Computed values

crystal  symmetry  method  formation energy [eV per atom]
NaLaZr<sub>2</sub>O<sub>6</sub>  C2/c  r²SCAN  -3.38